First-principles data

compound, case, theory, remark, "stable defect charge at E_F = 0, with E_F measured from the VBM of bixbyite In2O3 [e]", lowest-energy charge state when the Fermi level lies at the conduction band edge of bixbyite In2O3 [e]
N_O-H complex near the amorphous Al2O3/bixbyite In2O3(001) interface, "2.5 Å from interface 1, on the bixbyite In2O3 side", HISS, one site in one model; shallow levels aren't counted; the passivant doesn't stay bonded at the defect; its depth differs with its charge, 4, 0.00